First-principles data

1. rhombohedral Na6CuAgO4 [R-3, #148]: PBE+U (remark: doubtful: it includes the strain energy of another functional's geometry) ΔH_mix relative to Na3CuO2 (R-3c) and Na3AgO2 (R-3c) 3.377 meV atom⁻¹